Computed values

We ran rev-vdW-DF2 on Zr(CH3O)(MeCp)2(CH2) adsorbed on Al-terminated D023-ZrAl3(110) and found that its C–O bond distance in the adsorbate is 1.43 Å. We ran rev-vdW-DF2 on CO adsorbed on Al-terminated RuAl(100) precovered with 11.2 CO per nm² (surface cell area 1.07 nm²) and found that its C–O bond distance in the adsorbate is 1.13 Å. When RhCp(CO)2 adsorbed on Rh(211) precovered with 11.2 H per nm² (1.78 nm² cell) is calculated with rev-vdW-DF2 (remark: an adsorbate's ring lies on the surface, and has nearly left its metal), the C–O bond distance in the adsorbate is 1.18 Å.